Computed values

Task: estimate the GGA-PBEsol result for SrZrO2 [R3m].
Answer: elastic tensor component C33 99.38 GPa, elastic tensor component C44 30.16 GPa, polycrystalline Poisson's ratio ν (Hill average) 0.299, longitudinal sound velocity vl (polycrystalline) 5.100 km/s, aggregate shear-wave velocity VS 2.729 km/s and θD^el 342.0 K